Calculated properties

Formula; Space group; System; Theory; Remark; Result
α-cristobalite SiO2(101) with 4.9 single silanols per nm²; -; "reaction Sn-O-H* + SiMe3(NMe2) → Sn-O-SiMe3* + HNMe2 (next cycle's ligand exchange; following O-H* + SnCl4 → O-SnCl3* + HCl and then O-SnCl3* + H2O → O-SnCl2(OH)* + HCl and then O-SnCl2(OH)* + H2O → O-SnCl(OH)2* + HCl and then O-SnCl(OH)2* + H2O → O-Sn(OH)3* + HCl; the grafted Sn is bonded to one O and one OH of the surface), 1.63 nm² cell"; HSE06-D3(BJ)//r2SCAN+rVV10; "r2SCAN+rVV10 missed its lab check on barriers; a barrierless path may exist; a higher saddle may lie on the way; the reference surface relaxed to a lower form; the saddle covers only a later part of the step; the saddle covers only part of the step; the starting fragment isn't quite the equation's"; reverse barrier from the adsorbed products 0.82 eV
perovskite-type CaTiO3 with 2 Gd and 1 vacancy, both on the Ca sublattice, per 8 formula units; -; unstressed, most stable arrangement identified, Pm space group, pseudo-cubic notation with a ≤ b ≤ c; LDA; not checked against measurements; "cell length a 3.761 Å; unit-cell dimension b 3.765 Å; lattice parameter c 3.775 Å; V/Z 53.45 Å³"
a-InGaZnO (In:Ga:Zn = 1:2:1); -; "Ga atom (bonded to 4 O; 2.29 Å from the defect) at interstitial H (charge +1; as a hydroxyl; nearest metals Ga at 2.3 Å, In at 2.6 Å, Ga at 2.8 Å, Ga at 2.8 Å and Ga at 2.9 Å)"; LAK on r2SCAN geometries; "such values missed their lab check; a learned potential made the glass"; ⁷¹Ga QCC (C_Q) -20.3 MHz
gas-phase ion-pair formation e⁻ + Ru(CO)4(NCMe) → Ru(CO)3(NCMe)⁻ (rearranged) + CO⁺ + e⁻; -; NCMe: acetonitrile; PBE0-D3(BJ)//ωB97X-D3(BJ); not checked against measurements; 0 K thermochemical limit for the reaction 14.08 eV
initially unpassivated palladium (111) surface with oxygen adsorbed to an areal density of 7.6 atoms/nm²; -; reaction H2O(g) → O(surface) + H2(g), A = 0.79 nm² per surface cell; r2SCAN+rVV10; "this method missed its lab check; a rebuilt layer, which a real surface needn't reach; its electronic state is in doubt; r2SCAN+rVV10's magnetism here may be an artefact"; cumulative average reaction energy up to this coverage, starting from zero 1.37 eV
h-BN; P6_3/mmc, hexagonal; complex formed by antisite B on the N sublattice and antisite N on the B sublattice (B_{N}–N_{B}), at the measured lattice, charge 0, C1 but nearly Cs symmetry, atom: the defect's B, with 2 N and 1 B as neighbours; r2SCAN; -; "Einstein frequency along the stiffest axis (all other atoms fixed) 1361 cm⁻¹; Einstein wavenumber along the intermediate principal axis (all other atoms fixed) 995 cm⁻¹; Einstein wavenumber along the softest principal axis (all other atoms fixed) 458 cm⁻¹"
hydroxylated MgO(111), bridging OH density 13.1/nm²; -; "band of the rock of CH3 bonded to N (mixed with the antisymmetric N-C stretch of CH3 bonded to N; the 3rd highest in wavenumber of 3 such; 6 modes per cell) at the reacting site after the step O-H* + Hf(NMe2)4 → O-Hf(NMe2)3* + HNMe2, A_cell = 0.9 nm²"; r2SCAN+rVV10; "such values missed their lab check in r2SCAN+rVV10; the product may have lower forms"; "intensity-weighted centroid of the harmonic frequencies 1078 cm⁻¹; harmonic frequency with H replaced by D 830 cm⁻¹"
thermal ALD of Mo2N by sequential MoCl4 and then (CH3)2NNH2 exposures on Mo/N-terminated β-phase Mo2N(001); -; doses: 10 Pa for 2 s then 100 Pa for 10 s, with 5 s purges; a mean-field microkinetic model on RPBE//rev-vdW-DF2 (worse than guessing on published processes); "this model missed its lab check; the model lacks some of a nitride's states, so a lack of growth may be false; no growth of Mo2N; that may be false, as this functional puts deposition too far uphill"; "net Mo loading per cycle at T = 100 °C 0.00 atoms/nm²; net N loading per cycle at T = 100 °C 0.00 atoms/nm²; net Mo loading per cycle at T = 200 °C 0.00 atoms/nm²; net N loading per cycle at T = 200 °C 0.00 atoms/nm²; net Mo loading per cycle at T = 400 °C -0.021 atoms/nm²; net N loading per cycle at T = 400 °C 0.00 atoms/nm²"
gas-phase dissociation Cr(CO)4(SMe2)⁺ → Cr(CO)4 + Me2S⁺; -; -; ωB97M-V//ωB97X-D3(BJ); "not checked against measurements; far from the other functionals; the double hybrid and the other functionals disagree; a ground state's spin is unsure"; dissociation energy (T = 0 K) 3.34 eV
(0001)-oriented wurtzite Al0.67Sc0.33N between shorted (111)-oriented platinum electrodes; -; 8 cation planes thick, ordered alloy with zigzag chains of the rarer cation, fcc Pt strained to fit the film, abrupt single-domain model, with W in place of the metal of the electrode's first plane at its top interface, at the top electrode; LDA on r2SCAN+rVV10 geometries; "the same calculation in r2SCAN+rVV10 missed its lab check; an electrode reconstructed; includes any change in the interface's bonding"; ferroelectric modulation of the electron barrier height (polarisation away from minus towards the electrode) -0.74 eV
bare cubic TaN(100), distorted; -; Cl atom (bonded to Al, and to Ta of the surface) of intact adsorbed AlMe2Cl, coverage 0.65 per nm²; RPBE ΔSCF on r2SCAN+rVV10 geometries; "not checked against measurements; the thin slab distorts; the surface is metastable, as it has a lower form; the slab is probably too thin, so it may be 0.4 eV off"; core-level Cl 2p3/2 binding-energy shift (relative to Cl bonded to Al in gaseous AlMe2Cl, after adding the adsorbate-free surface's work function) -1.88 eV
zinc-blende ZnS; F-43m; vacancy of S, charge 0, atom: S with 4 Zn at 2.26 to 2.36 Å, 3.8 Å from the defect; PBEsol ΔSCF on r2SCAN geometries; such values missed their lab check, which had only other elements; S 2p BE shift vs. pristine crystal 0.18 eV
reaction H2* + Cl* → HCl* + H* on Al-terminated γ-TiAl(110) precovered with 11.0 Cl per nm²; -; lateral cell area: 1.37 nm²; rev-vdW-DF2; "this method missed its lab check on clean surfaces' barriers; the surface itself rearranges; the layer rearranges into a lower form than its reference; the layer has a lower arrangement that the search missed; the barrier may be too high, as the path starts above the reactants' lowest state; may include a further rebuilding of the surface; the layer is metastable"; activation energy relative to the separately adsorbed reactants 2.97 eV
gas-phase oxidative addition Rh(EtCp) + CH4 → RhH(EtCp)(CH3); -; -; ωB97M-V//ωB97X-D3(BJ); this method missed its lab check on activation energies; singlet TS enthalpy at 298 K with respect to the isolated reactants (step 2 of 2) 5.5 kJ/mol
the gas-phase protolysis Cu(P(CH3)3)(acac) + N2H4 → Cu(P(CH3)3)(NH2NH) + Hacac; -; Hacac: acetylacetone (enol), acac: acetylacetonate; PW6B95-D3(BJ)//ωB97X-D3(BJ); the same calculation in ωB97M-V missed its lab check on transition metals' reaction enthalpies; enthalpy of reaction at 298 K 118.4 kJ/mol
a single Ag adatom at a close-packed step of V(110); -; -; transition-state theory on r2SCAN+rVV10 with PBEsol's prefactor; "this method missed its lab check on barriers; the program warned about an electronic state; only a scale, as the barrier is under 3 kT"; terrace hopping rate per path at 400 °C 8.7e+10 s⁻¹
cubic BAs; F-43m, cubic; isotropic in-plane tensile strain, (111) orientation, out-of-plane lattice spacing optimized; RPBE; -; "mean in-plane true stress σ_∥ (biaxial ε = 12%) 22.2 GPa; mean in-plane true stress σ_∥ (biaxial ε = 14%) 23.4 GPa; mean in-plane true stress σ_∥ (biaxial ε = 16%) 24.0 GPa; mean in-plane true stress σ_∥ (biaxial ε = 18%) 24.2 GPa; mean in-plane true stress σ_∥ (biaxial ε = 20%) 24.1 GPa; mean in-plane true stress σ_∥ (biaxial ε = 22%) 23.8 GPa"
rearranged form of amorphous Al2O3 with F; -; one impact of a neutral 5 eV H atom, incident along the normal, aimed at a point 0.1 Å from the highest Al atom, on a line that passes 0.84 Å from F 1.3 Å above the top and 0.10 Å from Al at the top, slab at 0 K, at the moment of the greatest force on the projectile; r2SCAN; "not checked against measurements; one trajectory, not a mean; a learned potential made the glass"; E_pot relative to the resting slab plus the isolated projectile 2.35 eV
the gas-phase ligand exchange MoH2(EtCp)2 + Zn(C2H5)2 → MoH(C2H5)(EtCp)2 + ZnH(C2H5); -; -; ωB97M-V//ωB97X-D3(BJ); not checked against measurements; ΔH‡(298 K) relative to separated reactants on the singlet surface 186.8 kJ/mol
PF3-precovered Ru(0001) (2.9 PF3 per nm²) with adsorbed N2H4; -; lateral cell area: 1.02 nm²; r2SCAN+rVV10//rev-vdW-DF2; the same calculation in rev-vdW-DF2 missed its lab check on clean surfaces; "adsorption energy E_ads (negative = bound) -2.18 eV; shift in adsorption energy vs. the clean surface (positive if weaker) -0.26 eV"
hydroxylated hexagonal La2O3(0001) with a surface OH concentration of 10.0 × 10¹⁴ cm⁻²; -; "Cl atom (in AlClHO; bonded to Al; accepting an H bond from O) of the adsorbed product of the step O-AlMeCl* + H2O → O-AlCl(OH)* + CH4 (earlier: AlMe2Cl monomer binds at O-H and loses Me as CH4), coverage 0.83 × 10¹⁴ cm⁻²"; PBEsol ΔSCF on r2SCAN+rVV10 geometries; "its lab check passed, but had no case like this; one of several forms of this termination; the surface is metastable, as it has a lower form; the product may have lower forms; a little less sure, as it converged slowly"; Cl 2p3/2 binding energy (referenced to the vacuum level of the adsorbate-free surface, calibrated to one measured line) 202.97 eV
a-InGaO (In:Ga = 2:1); -; "O atom (bonded to 2 In and 1 Ga; 3.32 Å from the defect) at interstitial H (charge -1; as H on metal; nearest metals In at 1.8 Å, In at 2.3 Å, Ga at 2.5 Å, In at 3.2 Å and Ga at 3.5 Å)"; r2SCAN; "such values missed their lab check; a learned potential made the glass; usually not the lowest form at this charge"; "¹⁷O quadrupole coupling constant (C_Q) 5.53 MHz; EFG tensor asymmetry 0.19"
adsorbate-free Pt(111) surface; -; ordered monolayer of the carboxylic acid C3H6O2 (R-COOH → RCOO* + ½ H2, R = ethyl), areal density 4.28 nm⁻², 2-molecule supercell; rev-vdW-DF2; this kind of calculation missed its lab check; monolayer thickness (top atom of the uncoated surface to top atom of the molecules, excluding H) 4.2 Å
Sn at the bcc Mo Σ19(116)[1-10] STGB; -; segregant areal density 1.63 nm^-2; RPBE; the same calculation in r2SCAN missed its lab check; min. E_seg, E(most stable segregation site) − E(most stable site in bulk Mo) -1.16 eV
gaseous ZnMe(NC4H8); -; name: methyl(pyrrolidino)zinc; G0W0@ωB97X-D3(BJ)//ωB97X-D3(BJ); not checked against measurements; "binding energy of occupied level 8, counted from the highest, with levels of like energy grouped 13.6 eV; binding energy of occupied level 9, counted from the highest, with levels of like energy grouped 13.6 eV; binding energy of occupied level 10, counted from the highest, with levels of like energy grouped 13.7 eV; binding energy of occupied level 11, counted from the highest, with levels of like energy grouped 14.5 eV; binding energy of occupied level 12, counted from the highest, with levels of like energy grouped 15.3 eV; binding energy of occupied level 13, counted from the highest, with levels of like energy grouped 16.1 eV"
wurtzite AlN; -; complex formed by Y on the Al site and a N vacancy (Y_{Al}–V_{N}), charge -1, spin 1, about Cs symmetry, nucleus: Al with 4 N at 1.86 to 1.90 Å, 5.32 Å from the atom with the most spin, mean of 2 alike; r2SCAN on HSE06 geometries; the ground state is unsure; "²⁷Al nuclear quadrupole coupling constant (NQCC) 2.24 MHz; net spin within the atom's Voronoi cell 0.012 electrons"
gaseous MgCp(vinyl); -; name: (cyclopentadienyl)(vinyl)magnesium; PBE0-D3(BJ)//ωB97X-D3(BJ); not checked against measurements; "vertical ionization energy 8.59 eV; adiabatic ionization energy 8.07 eV"
rhombohedral LaAlO3; R-3c; interstitial H next to interstitial H, charge +2, Ci symmetry, local vibrational mode: the 2nd highest of 5, shared by the defect's H and H; r2SCAN; -; "fraction of the mode's kinetic energy on one of the two H atoms of the defect 0.51; mode kinetic energy fraction on the second of the defect's two H atoms 0.44; kinetic energy distribution (KED) fraction for the more strongly contributing of 2 O atoms located 0.98 Å from the defect H 0.03; kinetic energy distribution (KED) fraction for the more weakly contributing of 2 O atoms located 0.98 Å from the defect H 0.03; vibration angle from the c-axis for one of the two defect H atoms 52 deg"
TiSi2; Cmcm; Mg migration by the vacancy mechanism, on Si's site, paired with a vacancy of Si, axes a < c < b; RPBE on r2SCAN geometries; "not checked against measurements; activation energies built on it missed their lab check"; "activation energy for migration in the [100] direction 0.63 eV; upper bound on the migration barrier within the (010) plane 0.67 eV; upper-bound activation energy for migration in three dimensions 1.87 eV; highest saddle-point energy for solute jumps, relative to the most stable solute–vacancy pair 0.04 eV"
vitreous CaMgSi2O6; -; one H2 molecule, most stable site in a single supercell, center 2.13 Å from the nearest unperturbed host atom, shortest guest–host distance d(H–O) = 2.17 Å; rev-vdW-DF2 on r2SCAN+rVV10 geometries; "not checked against measurements; a learned potential made the glass; bonds of the glass change"; solution energy (relative to the free gas, negative if bound) 0.07 eV
gaseous MoO(CH3O)3Cl; -; -; ωB97X-D3(BJ); -; dipole moment μ 4.03 D
a-GaZnO (Ga:Zn = 5:1); -; Ga atom (bonded to 4 O at 1.80 to 1.88 Å), sample 5, generated by quenching, no defect introduced; r2SCAN; "such values missed their lab check; a learned potential made the glass"; "⁷¹Ga QCC (C_Q) 26.1 MHz; EFG tensor asymmetry 0.40"